Calculated properties

Crystal & System & Functional & Remark & Energy of the heaped or upright form less the flat-lying form [eV] \\
\hline
3-atom In cluster on Ru(0001), with a full layer of H in fcc hollows & adsorbed without reacting with the surface & RPBE & the same calculation in r2SCAN+rVV10 missed its lab check & 0.54 \\
Ta cluster of 6 atoms on the hydroxylated α-Al$_{2}$O$_{3}$(0001) surface, with 15.3 bridging OH per nm² & adsorbed without reacting with the surface & HSE06+D3(BJ)//r2SCAN+rVV10 & the same calculation in r2SCAN+rVV10 missed its lab check; may include a change of the surface itself; rests on an intact structure that is metastable against reacting with the surface; the flat form isn't level & -3.53 \\